Computed values

Nb2CoCu (Pm) by PET-OMat-S (machine-learned potential) → E_f 0.02 eV/atom
GeSn2 (I-4m2, tetragonal) by PET-OMat-S (machine-learned potential) → E_f 0.04 eV/atom
ordered Mg0.5Zn0.5O (P3m1, trigonal), [0001] axis strained uniaxially by -1.5% by DFT-PBEsol → low-frequency dielectric constant 7.6
niobia (Nb2O5) (I4/mmm, tetragonal) by DFT-PBEsol → theoretical density 3.365 g/cm³, nearest-neighbor distance averaged over all atoms 1.904 Å, unit-cell edge length a 5.226 Å, length of lattice vector c 9.607 Å, closest interatomic contact involving niobium 1.884 Å; vs measured: Nb2O5 (phase not stated): density 4.5 g/cm³
ordered CuIn0.5Al0.5S2 (I-4, tetragonal) by PBE+D3 → average volume per atom 19.7 Å³/atom
Ta2CS (R-3m, rhombohedral), -3.6% (10-10) biaxial strain, out-of-plane dimension fixed by DFT-PBEsol (remark: without LO-TO splitting) → highest optical phonon frequency at Γ 792 cm-1
Al2PN (P-4m2) by HSEsol → theoretical energy gap 0.00 eV
wurtzite aluminium phosphide, -3.6% equibiaxial strain in (11-20) by LAK → reciprocal of the direction-averaged inverse hole effective mass 0.541 m0, strain-induced change in total energy 33.10 meV/atom, direction-averaged in-plane stress σ_ip (positive for tension) -7.115 GPa